First-principles data

At the PET-MAD-S 1.6+D3(BJ) (machine-learned potential) level, NaAg4Cl5 [I4/mmm] (-0.75% axial strain in the [001] direction) shows a volume of 21.0 Å³/atom.
According to MS2, AgCuTl2Te4 [I-4] has a computed band gap of 0.00 eV.
According to BEEF-vdW, Ta2AgAl5 [P4/mmm] has an energy of formation of -0.08 eV/atom.
At the CHGNet 0.3.0 (machine-learned potential) level, Ti3MoCuNi [I4/mmm] (remark: without LO-TO splitting) shows a top optical phonon of 221 cm-1.
According to HSE06, SrBeSbH [P3m1] has a volume of 19.0 Å³/atom.
According to LDA, P2Te5 [Fdd2] has an energy of formation of 0.28 eV/atom.
At the r2SCAN level, Ca4AgZn [P4/mmm] shows an energy of formation of -0.18 eV/atom.
According to PBEsol, Ti2Hf3CN4 [P-6m2] (remark: without LO-TO splitting) has a top optical phonon of 631 cm-1.